{"compound": "short-circuited W(110)/Hf0.5Zr0.5O2(001)/W(110) capacitor with a polar Pca2_1 film", "system": "8 cation layers thick, ordered alloy, bcc W strained to match the film, abrupt interfaces, single domain, polarization relative to cubic fluorite, 1/2 extra F per outermost cation at the top interface, P pointing toward that interface", "method": "r2SCAN+rVV10", "remark": "not checked against measurements", "shift of the top interface's electron barrier from the stoichiometric interface's [eV]": 0.13}
{"compound": "AlN", "system": "aluminum-site silicon paired with aluminum-site zirconium, q = 0, S = 1, approximate C1 symmetry", "method": "PBEsol on HSE06 geometries", "net spin on all the Al atoms [electrons]": 0.50, "net spin on all the N atoms [electrons]": 0.53, "net spin on all the Si atoms [electrons]": 0.03, "net spin on all the Zr atoms [electrons]": 0.94}
{"compound": "uncovered (110) surface of TiO2 with the rutile structure", "system": "ordered monolayer of the thiol C12H10S (R-SH → RS* + H*, R = biphenyl-4-yl, H* on a surface anion)", "method": "rev-vdW-DF2", "remark": "not checked against measurements; sensitive to the slab's thickness; a small difference, which magnifies errors", "reaction energy per added molecule (on going from 2.61 to 3.49 per nm², negative if favourable) [eV]": -0.9}
{"compound": "bare cubic TaN(100), distorted", "system": "N atom (bonded to 2 N, and to Ta of the surface) of intact adsorbed benzotriazole, coverage 0.65 per nm²", "method": "r2SCAN+rVV10", "remark": "the thin slab distorts; the surface is metastable, as it has a lower form", "shortest bond length N-N [Å]": 1.44, "longest bond length N-N [Å]": 1.51, "bond length N-Ta (to the surface) [Å]": 2.11, "height above the adsorbate-free surface's top heavy atom [Å]": 1.3}
{"compound": "4H-SiC(000-1) with one H on each top C atom, after adsorbing 2.0 HCl per nm²", "system": "reaction HCl(g) → HCl(surface, split or whole), surface area of 0.98 nm² per cell", "method": "rev-vdW-DF2//r2SCAN+rVV10", "remark": "r2SCAN+rVV10 missed its lab check on metals; a rebuilt layer, which a real surface needn't reach; on the hexagonally stacked one of this polytype's two terraces", "mean reaction energy (from zero up to this coverage) [eV]": -0.41, "mean reaction energy (from 1.0 per nm² up to this coverage) [eV]": -0.35}
{"compound": "gas-phase oxidative addition Pt(CH3)2(cod) + HBr → PtH(CH3)2(cod)Br", "system": "cod: 1,5-cyclooctadiene", "method": "transition-state theory with Eckart tunneling on ωB97M-V//ωB97X-D3(BJ)", "remark": "this method missed its lab check on rates; may be far slower at low pressure", "log10 of the reaction probability per collision (100 °C, high-pressure limit)": -14.8, "log10 of the reaction probability per collision (200 °C, high-pressure limit)": -12.6, "log10 of the reaction probability per collision (300 °C, high-pressure limit)": -11.1, "log10 of the reaction probability per collision (400 °C, high-pressure limit)": -10.1}
{"compound": "OZn", "system": "zinc-site silver paired with lithium in an interstitial position, defect charge of 0", "method": "DFT (r2SCAN)", "remark": "such values missed their lab check, which had only other elements", "initial-state Zn 2p binding-energy shift from the perfect crystal (mean over 3 atoms 2.9 Å from the defect's centre, the lower in value of 2 sorts there) [eV]": 0.24, "initial-state Zn 2p binding-energy shift from the perfect crystal (one atom 2.9 Å from the defect's centre, the higher in value of 2 sorts there) [eV]": 0.28, "initial-state Zn 2p binding-energy shift from the perfect crystal (one atom 3.9 Å from the defect's centre) [eV]": 0.30, "initial-state Zn 2p binding-energy shift from the perfect crystal (one atom 4.0 Å from the defect's centre) [eV]": 0.02}
{"compound": "dissociation of adsorbed SiH2I2 into SiH2I* and I* on Si-terminated WSi2(112) (tetragonal phase) bearing 9.6 CO per nm²", "system": "in-plane cell area 1.24 nm²", "method": "harmonic transition-state theory on optB88-vdW//rev-vdW-DF2", "remark": "the same calculation in rev-vdW-DF2 missed its lab check on clean surfaces' barriers; the surface itself rearranges; the layer rearranges into a lower form than its reference; an adsorbed state may be short-lived; the layer has a lower arrangement that the search missed; the barrier may be too high, as the path starts above the reactants' lowest state; counts from the reactant's rearranged layer; the top may be too high, as its layer is in a higher form than the reactant's; the search may have missed a lower arrangement of the layer; may include a further rebuilding of the surface; the layer is metastable; only an estimate, as no saddle converged", "log10 of the forward rate constant in s⁻¹ (200 °C)": -5.8, "log10 of the forward rate constant in s⁻¹ (300 °C)": -2.4, "log10 of the forward rate constant in s⁻¹ (400 °C)": 0.1, "log10 of the backward rate constant in s⁻¹ (300 °C, per site at unit coverages)": -15.1}
{"compound": "NTa2", "space_group": "#164", "system": "suspended 0.79 nm diameter [0001]-oriented nanowire, 18-atom Ta12N6 repeat unit", "method": "DFT (r2SCAN)", "remark": "this method missed its lab check on elements' work functions; magnetic here, unlike the bulk, perhaps spuriously", "work function [eV]": 3.74}
{"compound": "amorphous oxide with a metal composition of In:Ga:Zn = 1:2:1", "system": "Ga atom (bonded to 4 O; 3.66 Å from the defect) at an O vacancy (charge 0; the missing O was bonded to 1 In, 1 Ga and 1 Zn; nearest metals In at 1.3 Å, Ga at 1.7 Å, Zn at 3.2 Å, In at 3.4 Å and Zn at 3.5 Å)", "method": "DFT (r2SCAN)", "remark": "not checked against measurements; a learned potential made the glass; includes a lasting rearrangement of the glass; with the core hole its sign may differ", "initial-state Ga 1s binding-energy shift (relative to its element's mean in the defect-free film) [eV]": 0.24, "initial-state Ga 1s binding-energy shift (relative to the same atom without the defect) [eV]": -0.38}
{"compound": "short-circuited Mo(110)/HfO2(001)/Mo(110) capacitor with a polar Pca2_1 film", "system": "8 cation planes thick, bcc Mo strained to fit the film, abrupt single-domain model, polarization counted from cubic fluorite, with 1/2 O added and 1/2 H added for each outermost cation at its top interface, polarized toward the top interface, planes counted from the interface that the polarization points away from", "method": "r2SCAN+rVV10", "remark": "not checked against measurements", "mean cation Bader charge in cation plane 1 [e]": 2.44, "mean cation Bader charge in cation plane 2 [e]": 2.66, "mean cation Bader charge in cation plane 3 [e]": 2.66, "mean cation Bader charge in cation plane 4 [e]": 2.66, "mean cation Bader charge in cation plane 5 [e]": 2.66, "mean cation Bader charge in cation plane 6 [e]": 2.66}
{"compound": "amorphous oxide with a metal composition of In:Ga:Zn = 3:2:1", "system": "H atom (neighbours Ga at 1.62 Å (which has 4 O), In at 2.19 Å (5 O); nearest O at 2.51 and 2.52 Å) at an O vacancy holding one H (charge -1; as H on metal; the missing O was bonded to 2 In and 1 Ga; nearest metals Ga at 1.9 Å, In at 2.3 Å, In at 2.3 Å, In at 3.3 Å and In at 3.5 Å)", "method": "DFT (r2SCAN)", "remark": "such values missed their lab check, which had only other elements; a learned potential made the glass; it may ionize in a larger cell; metals trap two of the electrons, and in HSE06 such forms are almost never as stable as charge +1", "quadrupole coupling C_Q of ²H [MHz]": 0.054, "field-gradient asymmetry η": 0.57}
{"compound": "amorphous InGaO_x (In/Ga = 1/1)", "system": "Ga atom (bonded to 6 O at 1.86 to 2.21 Å), no defects, quench #6", "method": "HSE06 on r2SCAN geometries", "remark": "such values missed their lab check; a learned potential made the glass", "quadrupole coupling C_Q of ⁷¹Ga [MHz]": -22.9}
{"compound": "polar orthorhombic HfO2", "space_group": "#29", "system": "hafnium-site silicon paired with hafnium-site zirconium, charge +1, spin 1/2, about C1 symmetry, nucleus: Hf with 7 O at 2.05 to 2.32 Å, 3.54 Å from the atom with the most spin", "method": "r2SCAN on HSE06 geometries", "remark": "the electron may be partly the host's own; the isotropic part lacks core polarization", "isotropic ¹⁷⁷Hf hyperfine coupling a [MHz]": -6.04, "axial ¹⁷⁷Hf hyperfine coupling b (A∥ = a + 2b) [MHz]": 0.15}
{"compound": "V_O near the interface of SiO2 on Si0.75Ge0.25(001), Si0.75Ge0.25 lattice-matched in plane to Si", "system": "5.7 Å into the amorphous SiO2 from interface 1, total charge 0, reaction: Si-Si + NH3 → Si-NH2 + H-Si", "method": "DFT (r2SCAN)", "remark": "one path at one site in one model; an end point may not be fully relaxed; may include a change elsewhere in the stack; not checked against measurements", "forward barrier [eV]": 1.19, "reverse barrier [eV]": 2.26, "reaction energy (final less initial state) [eV]": -1.06}
{"compound": "reaction SiH2I2* → SiHI2* + H* on Si-terminated PtSi(011) (axes b < a < c) precovered with 3.8 CH3 per nm²", "system": "in-plane cell area 1.58 nm²", "method": "r2SCAN+rVV10//rev-vdW-DF2", "remark": "the same calculation in rev-vdW-DF2 missed its lab check on clean surfaces' barriers; it binds differently on the clean surface", "energy of the transition state less that on the clean surface, both relative to the gas [eV]": -0.11}
{"compound": "AlCV2", "space_group": "#194", "system": "V_C–O complex", "method": "PBEsol on rescaled r2SCAN geometries", "remark": "not checked against measurements", "log10 of the vacancies per host atom needed to trap half of the O (100 °C)": -20.9, "log10 of the vacancies per host atom needed to trap half of the O (400 °C)": -11.9, "log10 of the vacancies per host atom needed to trap half of the O (800 °C)": -7.7}
{"compound": "Os", "space_group": "#194", "system": "substitutional manganese", "method": "optB86b-vdW on r2SCAN geometries", "remark": "not checked against measurements", "solution energy (against bulk Mn) [eV]": -0.17}
{"compound": "Pca2_1 Hf0.5Zr0.5O2(111) ferroelectric capacitor with Ir(111) electrodes under short-circuit boundary conditions", "system": "6 cation planes thick, ordered alloy, fcc Ir strained to fit the film, abrupt single-domain model, polarization counted from cubic fluorite, polarized from bottom to top, with one O vacancy just under cation plane 6 from the bottom (by its place in the cubic fluorite), on a site that is threefold in the bulk, one per 45 Å², neutral cell, planes counted from the interface that the polarization points away from", "method": "r2SCAN+rVV10", "remark": "not checked against measurements; the vacancy moved to another sort of site, and these values are for that one", "mean cation Bader charge in cation plane 1 [e]": 2.60, "mean cation Bader charge in cation plane 2 [e]": 2.67, "mean cation Bader charge in cation plane 3 [e]": 2.67, "mean cation Bader charge in cation plane 4 [e]": 2.67, "mean cation Bader charge in cation plane 5 [e]": 2.67, "mean cation Bader charge in cation plane 6 [e]": 2.48}
{"compound": "amorphous In-Ga-Zn oxide (In:Ga:Zn = 2:1:3)", "system": "O atom (bonded to 4 Zn; 3.18 Å from the defect) at an O vacancy holding one H (charge -1; as H on metal; the missing O was bonded to 2 In and 1 Ga; nearest metals In at 1.9 Å, Ga at 1.9 Å, In at 2.4 Å, Zn at 2.6 Å and Zn at 3.3 Å)", "method": "DFT (r2SCAN)", "remark": "not checked against measurements; a learned potential made the glass; it may ionize in a larger cell; metals trap two of the electrons, and in HSE06 such forms are almost never as stable as charge +1; without the cell's charged background, about 0.2 eV higher per unit of positive charge; with the core hole its sign may differ", "initial-state O 1s binding-energy shift (relative to its element's mean in the defect-free film) [eV]": 0.14, "initial-state O 1s binding-energy shift (relative to the same atom without the defect) [eV]": 0.07}
{"compound": "bare bixbyite In2O3(111)", "system": "I atom (bonded to 2 In of the surface) of reacted SiH2I2 (split into H2ISi (on O) and I (on In)), coverage 0.56 per nm²", "method": "r2SCAN ΔSCF on r2SCAN+rVV10 geometries", "remark": "not checked against measurements; other products may be lower", "core-level I 3d5/2 binding-energy shift (relative to I bonded to Si in gaseous SiH2I2) [eV]": -2.10, "initial-state part of the I 3d5/2 shift (relative to I bonded to Si in gaseous SiH2I2) [eV]": -0.39, "final-state (screening) part of the I 3d5/2 shift (relative to I bonded to Si in gaseous SiH2I2) [eV]": -1.71}
{"compound": "splitting of surface-bound N2H4 into surface-bound NH2NH and H on the iridium (211) surface already carrying 1.6 ethylcyclopentadienyl ligands per square nanometer", "system": "in-plane cell area 1.82 nm²", "method": "RPBE//rev-vdW-DF2", "activation barrier from the adsorbed reactant [eV]": 0.68, "reverse activation barrier from the separately adsorbed products [eV]": 1.38}
{"compound": "α-cristobalite SiO2(101) with 4.9 NH2 per nm²", "system": "O atom (in CHO; bonded to C, and to Si of the surface) of reacted CO (turned into CH2NO (with NH2 from the slab, on Si)), coverage 0.61 per nm²", "method": "r2SCAN+rVV10", "remark": "one of several forms of this termination; the surface is metastable, as it has a lower form; other products may be lower", "bond length O-C [Å]": 1.34, "bond length O-Si (to the surface) [Å]": 1.65, "height above the adsorbate-free surface's top heavy atom [Å]": -0.1}
{"compound": "zinc-blende GeSi", "system": "zinc in an interstitial position, an ordered alloy, charge +1, spin 1/2, about Td symmetry, nucleus: Ge with 4 Si at 2.40 to 2.47 Å and 1 Zn at 2.83 Å, 2.83 Å from the atom with the most spin, mean of 6 alike", "method": "hybrid DFT (HSE06)", "net spin on the atom (in its Voronoi cell) [electrons]": 0.014, "net s spin on the atom (in its PAW sphere) [electrons]": 0.003, "net p spin on the atom (in its PAW sphere) [electrons]": 0.001, "net d spin on the atom (in its PAW sphere) [electrons]": 0.003}
{"compound": "bixbyite O3Y2", "system": "yttrium-site cobalt, charge +2, spin 3, on the Y site with 6 O at a mean 2.28 Å, about C1 symmetry, nucleus: Co with 4 O at 1.83 to 1.85 Å, part of the defect and with the most spin", "method": "PBEsol on HSE06 geometries", "remark": "not checked against measurements; a lower, rearranged state exists; the sign means little, as η is near 1", "quadrupole coupling eQVzz/h of ⁵⁹Co [MHz]": 25.2}
{"compound": "bixbyite-In2O3(001)/a-Al2O3 heterostructure", "system": "O atom (bonded to 1 H at 0.98 Å and 2 Al at 1.84 to 1.90 Å; bonded to the added H; 1.7 Å into the amorphous Al2O3 from the interface) at W on In's site with added H (charge +3; spin moment 1 μB; at the interface) in a stack", "method": "PBEsol ΔSCF on HSE06 geometries", "remark": "atoms' shifts narrowly missed their lab check; one small model of the interface; the mean of any spin-split line; includes a wider rearrangement of the stack", "core-level O 1s binding-energy shift (relative to the same atom without the defect) [eV]": 2.73}
{"compound": "CaF2", "space_group": "#225", "system": "missing fluorine atom paired with a missing fluorine atom, charge-state-specific ground-state geometry", "method": "DFT (r2SCAN)", "remark": "not checked against measurements", "lowest principal value of the elastic dipole (positive if it expands the crystal) (charge 0) [eV]": 0.3, "middle principal value of the elastic dipole (positive if it expands the crystal) (charge 0) [eV]": 1.3, "highest principal value of the elastic dipole (positive if it expands the crystal) (charge 0) [eV]": 2.7}
{"compound": "cyclo[C(CH3)(O)CHCHCHCH]* + O* → cyclo[C(CH3)(O)CHCCHCH]* + OH* on Rh(100)", "method": "harmonic transition-state theory on optB88-vdW//rev-vdW-DF2", "remark": "the same calculation in rev-vdW-DF2 missed its lab check on barriers", "log10 of the forward rate constant in s⁻¹ (200 °C, per site at unit coverages)": -2.0, "log10 of the forward rate constant in s⁻¹ (300 °C, per site at unit coverages)": 0.5, "log10 of the forward rate constant in s⁻¹ (400 °C, per site at unit coverages)": 2.4, "log10 of the backward rate constant in s⁻¹ (300 °C, per site at unit coverages)": 4.6}
{"compound": "Si2Ti", "space_group": "#70", "system": "scandium diffusion via vacancies, substitutional on the Ti site, paired with a Ti vacancy, a < b < c setting, chemical potentials limited by the elemental phases or spontaneous vacancy formation, competing compounds neglected", "method": "DFT (r2SCAN)", "remark": "this method missed its lab check; an upper bound; diffusion in real samples may be far faster", "activation energy of diffusion with equilibrium vacancies (Ti-rich) [eV]": 7.99, "activation energy of diffusion with equilibrium vacancies (Si-rich) [eV]": 6.40}
{"compound": "HfZrO4", "space_group": "Pc", "system": "Fe on Hf's site, polar orthorhombic phase, Hf and Zr in alternate (001) planes, charge +1, spin 5/2, about C1 symmetry", "method": "hybrid DFT (HSE06)", "remark": "a lower, rearranged state exists", "net spin on all the Fe atoms [electrons]": 3.69, "net spin on all the Hf atoms [electrons]": 0.00, "net spin on all the O atoms [electrons]": 1.30, "net spin on all the Zr atoms [electrons]": 0.01}
{"compound": "hydroxylated α-Al2O3(0001) (15.3 bridging OH nm⁻²)", "system": "reaction O-H* + O-B(OH)2* → (O)2B(OH)* + H2O (condensation; following O-H* + BCl3 → O-BCl2* + HCl and then O-BCl2* + H2O → O-BCl(OH)* + HCl and then O-BCl(OH)* + H2O → O-B(OH)2* + HCl; the grafted B is bonded to one O of the surface), in-plane supercell area of 1.37 nm²", "method": "r2SCAN+rVV10", "length of the new B-O bond in the product [Å]": 1.36}
{"compound": "a single Mo adatom on monolayer WS2 under 1.5% of biaxial tension", "method": "r2SCAN+rVV10", "remark": "this method missed its lab check on metal adatoms; the adatom is metastable, as it's lower once it enters or rearranges the surface; functionals disagree on its spin", "adsorption energy from the free atom (negative if bound) [eV]": -0.838}